| Compound | Method | Result |
|---|---|---|
| orthorhombic Ba₅Sb₄(001)/cubic NaCl(100) heterointerface, lattice match 2 | r2SCAN+rVV10 with HSE06 band edges | valence band offset (film relative to the substrate) 4.85 eV; conduction band offset (film relative to the substrate) -1.13 eV |
| trigonal CaMg₂N₂(0001)/cubic SiC₂N₄(111) heterointerface | r2SCAN+rVV10 with HSE06 band edges | valence band offset (film relative to the substrate) 2.43 eV; conduction band offset (film relative to the substrate) 0.174 eV |
| pyrite-type PtAs₂(100)/cubic RbF(100) heterointerface | r2SCAN+rVV10 with HSE06 band edges | valence band offset (film relative to the substrate) 2.49 eV |
| Pm-3m LaAlO3(110) on F-43m NbFeSb(110) | r2SCAN+rVV10 with HSE06 band edges | valence band offset (film relative to the substrate) -3.18 eV; conduction band offset (film relative to the substrate) 0.435 eV |
| Fd-3m ZnRh2O4(110) on Fm-3m AgBr(110), fit 2 | r2SCAN+rVV10 with HSE06 band edges | valence band offset (film relative to the substrate) -0.0153 eV; conduction band offset (film relative to the substrate) 0.975 eV |
| Fm-3m BaF2(110) on I-42d CuInS2(110) | r2SCAN+rVV10 with HSE06 band edges | valence band offset (film relative to the substrate) -4.44 eV; conduction band offset (film relative to the substrate) 3.21 eV |
| tetragonal Cu₂CdSnS₄(001)/cubic AlP(100) heterointerface | r2SCAN+rVV10 with HSE06 band edges | valence band offset (film relative to the substrate) -0.706 eV; conduction band offset (film relative to the substrate) -1.90 eV |
| Pnma MoO3(100) on R-3m YOF(0001) | r2SCAN+rVV10 with HSE06 band edges | valence band offset (film relative to the substrate) -2.01 eV; conduction band offset (film relative to the substrate) -5.47 eV |
| tetragonal CuGaS₂(110)/SiC(110) [F-43m] heterointerface | r2SCAN+rVV10 with HSE06 band edges | valence band offset (film relative to the substrate) 0.487 eV; conduction band offset (film relative to the substrate) 0.447 eV |
| rhombohedral MgAl₂Se₄(0001)/cubic SrTiO₃(100) heterointerface | r2SCAN+rVV10 with HSE06 band edges | valence band offset (film relative to the substrate) 1.58 eV; conduction band offset (film relative to the substrate) 0.203 eV |
| rhombohedral InGaZnO₄(11-20)/tetragonal MgF₂(101) heterointerface, lattice match 2 | r2SCAN+rVV10 with HSE06 band edges | valence band offset (film relative to the substrate) 3.06 eV; conduction band offset (film relative to the substrate) -3.58 eV |
| I-42d CuInSe2(110) on F-43m GaAs(110) | r2SCAN+rVV10 with HSE06 band edges | valence band offset (film relative to the substrate) -0.277 eV; conduction band offset (film relative to the substrate) -0.841 eV |
| B3 AlSb(110)/orthorhombic LiB₃O₅(100) heterointerface, lattice match 2 | r2SCAN+rVV10 with HSE06 band edges | valence band offset (film relative to the substrate) 4.52 eV; conduction band offset (film relative to the substrate) -2.35 eV |
| trigonal La₂O₂Se(01-11)/cubic PbTiO₃(100) heterointerface | r2SCAN+rVV10 with HSE06 band edges | valence band offset (film relative to the substrate) 0.725 eV; conduction band offset (film relative to the substrate) 1.28 eV |
| Pnma SrCO3(001) on P63/mmc MoSe2(0001) | r2SCAN+rVV10 with HSE06 band edges | valence band offset (film relative to the substrate) -0.449 eV; conduction band offset (film relative to the substrate) 4.55 eV |
| cubic ZnSe(110)/tetragonal GeO₂(110) heterointerface | r2SCAN+rVV10 with HSE06 band edges | valence band offset (film relative to the substrate) 3.23 eV; conduction band offset (film relative to the substrate) 1.82 eV |